Simulation summary

Task: estimate the r2SCAN+rVV10 result for Hf₃Sn in #194.
Answer: density of states within about 0.2 eV of the Fermi energy 0.691 states/eV per atom

Task: estimate the HSE12s result for MoNi₇ in #187 (biaxially strained by +0.5% in the (0001) plane).
Answer: density of states within about 0.2 eV of the Fermi energy 0.592 states/eV per atom, E_strained − E_unstrained 0.717 meV per atom and ⟨σ_∥⟩ (tension positive) 2.035 GPa

Task: estimate the MS-B86bl result for cubic perovskite BaNbO₃ in #221.
Answer: density of states within about 0.2 eV of the Fermi energy 0.252 states/eV per atom

Q: What does MS-B86bl give for TiPdAu6 in C2/m?
A: The density of states within about 0.2 eV of the Fermi energy is 0.568 states/eV per atom.

Task: estimate the LDA result for TiMo₄Al in #12 (under uniaxial strain of +1.5% in the [001] direction, other dimensions fixed).
Answer: density of states within about 0.2 eV of the Fermi energy 0.837 states/eV per atom

Task: estimate the LDA (VWN) result for eta-AuSn₄ in #68.
Answer: density of states within about 0.2 eV of the Fermi energy 0.453 states/eV per atom

Task: estimate the r2SCAN+rVV10 result for Mo₈Cr in #139 ((001)-plane biaxial strain: +2%, cell clamped out of plane).
Answer: density of states within about 0.2 eV of the Fermi energy 0.590 states/eV per atom, E_strained − E_unstrained 23.99 meV per atom and ⟨σ_∥⟩ (tension positive) 12.07 GPa

Task: estimate the r2SCAN result for NiIr₇ in #139.
Answer: density of states within about 0.2 eV of the Fermi energy 1.133 states/eV per atom, Voigt–Reuss–Hill shear modulus 198.6 GPa, isotropic Young's modulus in the Voigt–Reuss–Hill (VRH) scheme 502.1 GPa, C11 563.8 GPa, C12 258.2 GPa and C13 246.8 GPa

Q: What does optB88-vdW give for PbLaN in #129?
A: The density of states within about 0.2 eV of the Fermi energy is 0.744 states/eV per atom.

Q: What does vdW-DF2 give for Ca₂FeO₃ in #71?
A: The density of states within about 0.2 eV of the Fermi energy is 0.384 states/eV per atom, the degree of spin polarisation around E_F is -88.96 % and the largest local spin magnetic moment μ_spin is 1.803 μB.

Q: What does mBEEF give for V₂Au in #12 (biaxially strained by +1% in the (100) plane)?
A: The density of states within about 0.2 eV of the Fermi energy is 0.990 states/eV per atom.

Q: What does MS0 give for TiVMoGa₄ in #119?
A: The density of states within about 0.2 eV of the Fermi energy is 0.577 states/eV per atom.

Task: estimate the LDA result for ZrTi₂C₃ in #71 ([100]–[001] shear strain: +2.4%).
Answer: density of states within about 0.2 eV of the Fermi energy 0.155 states/eV per atom

Q: What does HSE06 give for Mo4HfSiN2 in P-6m2?
A: The density of states within about 0.2 eV of the Fermi energy is 0.604 states/eV per atom.

Task: estimate the r2SCAN result for CaAuBi in #186.
Answer: density of states within about 0.2 eV of the Fermi energy 0.096 states/eV per atom

Q: What does HSE06 give for Nb₃CrAl₂Ge₂ in #156 (remark: not the ground state)?
A: The density of states within about 0.2 eV of the Fermi energy is 0.408 states/eV per atom, the degree of spin polarisation around E_F is 9.98 % and the largest local spin magnetic moment μ_spin is 3.913 μB.